At the HSE06 on r2SCAN geometries level, an O atom (bonded to 2 In and 1 Ga; 3.82 Å from the defect) at interstitial H (charge -1; as H on metal; nearest metals Zn at 1.6 Å, Zn at 1.7 Å, Ga at 2.5 Å, Ga at 2.8 Å and In at 3.5 Å) in a-InGaZnO₄ (remark: such values missed their lab check; a learned potential made the glass; usually not the lowest form at this charge; includes a lasting rearrangement of the glass) shows a quadrupole coupling C_Q of ¹⁷O of 5.78 MHz.